Computed values

Calculations on VSb$_2$I$_2$ [P$\bar{3}$m1] (element: Sb) with DFT (r2SCAN) yield a mean screening shift of the Sb 3d5/2 core level of 0.51 eV.